Simulation summary

Crystal, Symmetry, System, Theory, Remark, Formation enthalpy [eV atom⁻¹], observed
YCd3, Fm-3m, -, HSE06, -, -0.32, -
rhombohedral IrRuGaTi, "R-3m, no. 166", 2 + 2 superlattice, HSE06, doubtful: it includes the strain energy of another functional's geometry, -0.97, -
rhombohedral InZnAsS, "R3m, no. 160", -, r²SCAN, -, -0.57, -
3R-copper aluminum oxide, -, -, MACE-MPA-0+D3(BJ) (machine-learned potential), -, -2.23, -
orthorhombic W2ZrHfSi2, "Fmm2, no. 42", -, r2SCAN+SOC, doubtful: it includes the strain energy of another functional's geometry, -0.44, -
monoclinic RbCsH2Te2, "Pm, no. 6", 1 + 1 superlattice, SevenNet-0 (machine-learned potential), -, -0.53, -
α-iron disilicide, -, -, RPA@r2SCAN, -, -0.24, formation enthalpy -77.8 kJ/mol (tetragonal)
monoclinic Eu2RbKO4, "P2/m, no. 10", 1 + 1 superlattice, MACE-MPA-0 (machine-learned potential), -, -2.36, -